polar orthorhombic (Pca21) ZrO2 with Ga on 6.25% of the cation sites and compensating vacancies on 1.56% of the O sites, stress-free, one quasi-random Zr30Ga2O63 cell, single domain, axis 1 the long one and 3 along the polarization as counted from fluorite by HSE (remark: not checked against measurements) => stiffness tensor element c44 73 GPa, stiffness tensor element c55 52 GPa, stiffness tensor element c66 91 GPa
ZrO2:La (Pca2₁, 6.25% cation-site substitution, 1.56% of O sites vacant for charge balance), coherently strained (111) film, -1% biaxial, disorder represented by one Zr30La2O63 quasirandom cell, single ferroelectric domain, 1-axis long, 3-axis parallel to the fluorite-referenced polarization by r²SCAN (remark: not checked against measurements) => stiffness tensor element c44 82 GPa, stiffness tensor element c55 72 GPa, stiffness tensor element c66 105 GPa
Pca21-phase ZrO2 doped with 12.5% Gd and 6.25% Ge (cation-site basis) and containing 3.12% compensating O vacancies (O-site basis), at zero stress, single quasirandom Zr26Gd4Ge2O62 supercell without domain walls, tensor axes: 1 long axis, 3 along P (P = 0 in fluorite) by r²SCAN (remark: not checked against measurements; the polar phase is strongly distorted) => stiffness tensor element c44 58 GPa, stiffness tensor element c55 56 GPa, stiffness tensor element c66 80 GPa
HfO2:Mg (Pca2₁, 3.12% cation-site substitution, 1.56% of O sites vacant for charge balance), coherently strained (001) film, +1% biaxial, disorder represented by one Hf31MgO63 quasirandom cell, single ferroelectric domain, 1-axis long, 3-axis parallel to the fluorite-referenced polarization by r2SCAN+rVV10 (remark: not checked against measurements) => stiffness tensor element c44 89 GPa, stiffness tensor element c55 82 GPa, stiffness tensor element c66 120 GPa
ferroelectric orthorhombic (Pca2_1) HfO2 with 1.56% uncompensated oxygen vacancies (per O site), (111) film, biaxial misfit strain +2%, Hf32O63 computational cell, one domain, axis 1 longest, P defined relative to fluorite and pointing along axis 3 by LDA (remark: not checked against measurements) => stiffness tensor element c44 90 GPa, stiffness tensor element c55 85 GPa, stiffness tensor element c66 128 GPa
polar orthorhombic (Pca21) ZrO2 with Mg on 3.12% of the cation sites and Nb on 6.25% of the cation sites, at zero stress, single quasirandom Zr29Nb2MgO64 supercell without domain walls, tensor axes: 1 long axis, 3 along P (P = 0 in fluorite) by LDA (remark: not checked against measurements) => stiffness tensor element c44 84 GPa, stiffness tensor element c55 90 GPa, stiffness tensor element c66 125 GPa
ferroelectric orthorhombic (Pca2_1) Hf0.75Zr0.25O2 with 1.56% uncompensated oxygen vacancies (per O site), at zero stress, single quasirandom Hf24Zr8O63 supercell without domain walls, tensor axes: 1 long axis, 3 along P (P = 0 in fluorite) by r2SCAN+rVV10 (remark: not checked against measurements) => stiffness tensor element c44 95 GPa, stiffness tensor element c55 97 GPa, stiffness tensor element c66 138 GPa
Hf0.5Zr0.5O2:Mg (Pca2₁, 6.25% cation-site substitution, 3.12% of O sites vacant for charge balance), coherently strained (111) film, 0% biaxial, disorder represented by one Hf15Zr15Mg2O62 quasirandom cell, single ferroelectric domain, 1-axis long, 3-axis parallel to the fluorite-referenced polarization by r2SCAN+rVV10 (remark: not checked against measurements) => stiffness tensor element c44 76 GPa, stiffness tensor element c55 78 GPa, stiffness tensor element c66 103 GPa
polar orthorhombic (Pca21) ZrO2 with Sr on 3.12% of the cation sites and compensating vacancies on 1.56% of the O sites, (111) film at 0% biaxial strain, one quasi-random Zr31SrO63 cell, single domain, axis 1 the long one and 3 along the polarization as counted from fluorite by LDA (remark: not checked against measurements) => stiffness tensor element c44 83 GPa, stiffness tensor element c55 85 GPa, stiffness tensor element c66 116 GPa
polar orthorhombic (Pca21) Hf0.25Zr0.75O2 with Ce on 6.25% of the cation sites, stress-free, one quasi-random Zr23Hf7Ce2O64 cell, single domain, axis 1 the long one and 3 along the polarization as counted from fluorite by GGA-PBEsol (remark: not checked against measurements) => stiffness tensor element c44 81 GPa, stiffness tensor element c55 81 GPa, stiffness tensor element c66 117 GPa
polar orthorhombic HfO2 containing Sn on 3.12% of cation sites and uncompensated V_O on 3.12% of O sites, at zero stress, single quasirandom Hf31SnO62 supercell without domain walls, tensor axes: 1 long axis, 3 along P (P = 0 in fluorite) by r²SCAN (remark: not checked against measurements) => stiffness tensor element c44 91 GPa, stiffness tensor element c55 86 GPa, stiffness tensor element c66 118 GPa
Ce-substituted Pca2₁ ZrO2, 12.5% of cation sites, coherently strained (111) film, -2% biaxial, disorder represented by one Zr28Ce4O64 quasirandom cell, single ferroelectric domain, 1-axis long, 3-axis parallel to the fluorite-referenced polarization by LDA (remark: not checked against measurements) => stiffness tensor element c44 74 GPa, stiffness tensor element c55 81 GPa, stiffness tensor element c66 118 GPa
Hf0.5Zr0.5O2:Ga (Pca2₁, 6.25% cation-site substitution, 1.56% of O sites vacant for charge balance), coherently strained (001) film, -2% biaxial, disorder represented by one Hf15Zr15Ga2O63 quasirandom cell, single ferroelectric domain, 1-axis long, 3-axis parallel to the fluorite-referenced polarization by GGA-PBEsol (remark: not checked against measurements) => stiffness tensor element c44 72 GPa, stiffness tensor element c55 76 GPa, stiffness tensor element c66 120 GPa
Pca21-phase HfO2 doped with 6.25% Y and 3.12% Si (cation-site basis) and containing 1.56% compensating O vacancies (O-site basis), at zero stress, single quasirandom Hf29Y2SiO63 supercell without domain walls, tensor axes: 1 long axis, 3 along P (P = 0 in fluorite) by GGA-PBEsol (remark: not checked against measurements) => stiffness tensor element c44 75 GPa, stiffness tensor element c55 72 GPa, stiffness tensor element c66 110 GPa
polar orthorhombic (Pca21) ZrO2 with Sr on 6.25% of the cation sites and Mo on 6.25% of the cation sites, at zero stress, single quasirandom Zr28Sr2Mo2O64 supercell without domain walls, tensor axes: 1 long axis, 3 along P (P = 0 in fluorite) by LDA (remark: not checked against measurements) => stiffness tensor element c44 76 GPa, stiffness tensor element c55 77 GPa, stiffness tensor element c66 112 GPa
polar orthorhombic (Pca21) Hf0.5Zr0.5O2 with Ge on 3.12% of the cation sites and Ti on 3.12% of the cation sites, at zero stress, single quasirandom Hf15Zr15GeTiO64 supercell without domain walls, tensor axes: 1 long axis, 3 along P (P = 0 in fluorite) by HSE (remark: not checked against measurements) => stiffness tensor element c44 86 GPa, stiffness tensor element c55 64 GPa, stiffness tensor element c66 110 GPa